Simulation summary

Crystal & System & Method & Remark & E(+1/-2) − E$_{V}$, with E$_{V}$ of In$_{0.5}$Ga$_{0.5}$As [eV] \\
\hline
In vacancy near the Al$_{2}$O$_{3}$/As-terminated In$_{0.5}$Ga$_{0.5}$As(001) interface & 8.4 Å into In$_{0.5}$Ga$_{0.5}$As from interface 2, lower As-terminated (001) In$_{0.5}$Ga$_{0.5}$As against Al$_{2}$O$_{3}$, site bonded to 4 As & DFT-r2SCAN & one site in one model; the defect moves or rebonds away from this site; not converged with the cell's size; the same calculation in HSE06 missed its lab check & 0.15 \\